When the V_Si–P complex in CoSi₂ [Fm3̄m] (P with 4 Co and 6 Si neighbors) is calculated with r²SCAN+rVV10 on rescaled r²SCAN geometries (remark: not checked against measurements), the vacancy trapping energy of interstitial phosphorus neglecting zero-point energy (positive when trapping is favorable) is 3.58 eV and the vacancy trap binding energy for the phosphorus interstitial (attraction positive, r2SCAN ZPVE included) is 3.58 eV.
When the V_Al–P complex in Ti₂AlC [P6₃/mmc] (P with 6 Ti and 6 Al neighbors) is calculated with RPBE on rescaled r²SCAN geometries (remark: not checked against measurements), the vacancy trapping energy of interstitial phosphorus neglecting zero-point energy (positive when trapping is favorable) is 3.16 eV and the vacancy trap binding energy for the phosphorus interstitial (attraction positive, r2SCAN ZPVE included) is 3.19 eV.